DFT results

[PBEsol] Ni3Sn-type LaAl3: lattice parameter along the a axis = 6.603 Å, unit-cell edge length c = 4.602 Å, calculated density = 4.201 g/cm^3, mean nearest-neighbor separation = 2.870 Å, shortest interatomic distance = 2.761 Å [observed: a = 6.667, c = 4.616 Å (hexagonal, precipitate in Ti alloy), density 4.12 g/cm³ (X-ray density)]
[PBE+D3(BJ)] TiSnS3Se (P3m1, trigonal), Se-site Sb (Sb_{Se}), site fraction 1/4: lattice parameter along the a axis = 3.555 Å, unit-cell edge length c = 11.87 Å, average nearest-neighbor distance at the 3-coordinate dopant site = 2.888 Å, atomic volume change ΔΩ/Ω0 = 1.340 %
[PBEsol] CoNiCu (P3m1, trigonal): lattice parameter along the a axis = 2.463 Å, unit-cell edge length c = 6.096 Å, calculated density = 9.393 g/cm^3, mean nearest-neighbor separation = 2.434 Å, shortest interatomic distance = 2.419 Å
[PBE+D3(BJ)] pilsenite (Bi4Te3), Te-site P (P_{Te}) (3-fold site), site fraction 1/12: lattice parameter along the a axis = 4.391 Å, unit-cell edge length c = 41.71 Å, average nearest-neighbor distance at the 3-coordinate dopant site = 2.767 Å, atomic volume change ΔΩ/Ω0 = -1.923 %